First-principles data

| formula | case | functional | remark | O 1s XPS binding energy shift (initial-state approximation) referenced to the mean of all O sites in the defect-free film [eV] | defect-induced initial-state shift in the O 1s binding energy of the same atom [eV] |
|---|---|---|---|---|---|
| a-InGaZnO$_{4}$ cooled at a rate of 3 × 10¹² K/s | O atom (bonded to 2 Ga and 2 Zn; 2.34 Å from the defect) at an O vacancy (charge 0; the missing O was bonded to 1 Ga and 2 Zn; nearest metals Ga at 1.4 Å, Zn at 1.8 Å, Zn at 1.9 Å, Ga at 2.9 Å and Ga at 3.0 Å) | r2SCAN | not checked against measurements; a learned potential made the glass; with the core hole its sign may differ | 0.87 | 0.15 |